DFT results

## LiCuAl2S4 (I-4)
r2SCAN meta-GGA results
electron effective mass: 0.42 mₑ

## ordered Si0.5Ge0.5S2 (P-3m1), 1 + 1 superlattice
SCAN results
electron effective mass: 0.41 mₑ

## ordered Cs0.5Rb0.5CuS0.5Se0.5 (Cm), 2 + 2 superlattice
DFT (PBEsol) results
electron effective mass: 0.35 mₑ

## LuHBr2 (P63/mmc)
MS0 results
electron effective mass: 0.85 mₑ

## VNbAl2O8 (F-43m), 1 + 1 superlattice
DFT-LDA results
remark: doubtful
electron effective mass: 6.54 mₑ

## zircon (ZrSiO4)
HSE06 hybrid DFT results
remark: doubtful
electron effective mass: 3.15 mₑ

## ZnGa2Se2S2 (P-42m), 2 + 2 superlattice
DFT (PBEsol) results
electron effective mass: 0.17 mₑ

## ordered KZr0.5Ti0.5O3 (Cm), 1 + 1 superlattice
r2SCAN meta-GGA results
electron effective mass: 1.67 mₑ

## alpha-platinum dioxide (P-3m1)
rVV10 results
electron effective mass: 0.86 mₑ

## ZrSeS (R-3m), 2 + 2 superlattice
rev-vdW-DF2 results
electron effective mass: 0.46 mₑ

## In2SeSH2 (P1), 1 + 1 superlattice
r²SCAN+D3(BJ) results
electron effective mass: 0.30 mₑ

## ZrRb2I6 (Fm-3m)
HSE06 hybrid DFT results
remark: doubtful
electron effective mass: 1.15 mₑ

## Cu2ScLaCa2Se6 (P-1), 2 + 2 superlattice
SG4 results
remark: doubtful
electron effective mass: 0.62 mₑ

## ZrPtSSe3 (Cm)
optB88-vdW results
electron effective mass: 0.49 mₑ

## CdAgScP2 (P3m1)
WC results
electron effective mass: 0.55 mₑ

## PdLuLiSi (F-43m)
LDA (VWN) results
electron effective mass: 0.42 mₑ

## PbSnO2 (Pm), 3 + 3 superlattice
r²SCAN+rVV10 results
remark: doubtful
electron effective mass: 0.35 mₑ

## Ta2YLaO8 (P2), 1 + 1 superlattice
r2SCAN meta-GGA results
electron effective mass: 1.71 mₑ

## LaBrClI (Pm), 3 + 3 superlattice
DFT (PBEsol) results
remark: doubtful
electron effective mass: 3.46 mₑ

## SnVO4 (P-421m), 2 + 2 superlattice
HSE06 hybrid DFT results
electron effective mass: 3.67 mₑ

## CuYMgAs2 (P3m1)
r2SCAN meta-GGA results
electron effective mass: 0.50 mₑ

## Li2GeSe3 (Cc)
DFT-LDA results
electron effective mass: 0.32 mₑ

## Pb2CdHgS3Se (R3m), 1 + 1 superlattice
DFT (PBEsol) results
remark: doubtful: the gap is so narrow that the bands may be inverted
electron effective mass: 0.20 mₑ

## MgGa2Se4 (P-42m)
TM results
electron effective mass: 0.17 mₑ